{"compound": "K2Be2AsP", "space_group": "P-6m2", "system": "Ge substituting for As, 1 in 4", "method": "DFT (PBEsol)", "remark": "doubtful: the moment doesn't fit the electron count, so bands are partly filled on this k-mesh", "total magnetization of the cell [μB]": 0.556, "maximum atom-resolved spin moment [μB]": 0.129}
{"compound": "MoWS₃Se", "space_group": "P3m1, No. 156", "system": "neutral Mo vacancy (VMo) (next to 6 S), 36-atom cell", "method": "vdW-DF-cx", "remark": "doubtful: the moment doesn't fit the electron count, so bands are partly filled on this k-mesh", "total magnetization of the cell [μB]": 1.36, "maximum atom-resolved spin moment [μB]": 0.201}